Simulation summary

Ni6GeAs (space group P4/mmm) / r²SCAN / imaginary dielectric function ε_2 (interband only) at 0.5 eV: 28 / imaginary dielectric function ε_2 (interband only) at 0.75 eV: 27 / imaginary dielectric function ε_2 (interband only) at 1 eV: 35 / imaginary dielectric function ε_2 (interband only) at 1.25 eV: 66 / imaginary dielectric function ε_2 (interband only) at 1.5 eV: 62 / imaginary dielectric function ε_2 (interband only) at 2 eV: 25
tetragonal Sc-Rh-In compound Sc4RhIn3 (space group P4/mmm) / r²SCAN / per-atom electron population of the occupied Sc(3d) states: 1.8 / DOS-weighted average of E − E_F over occupied Sc 3d states: -1.89 eV / per-atom electron population of the occupied Rh(4d) states: 8.4 / DOS-weighted average of E − E_F over occupied Rh 4d states: -3.16 eV / per-atom electron population of the occupied In(5s) states: 1.2 / DOS-weighted average of E − E_F over occupied In 5s states: -5.91 eV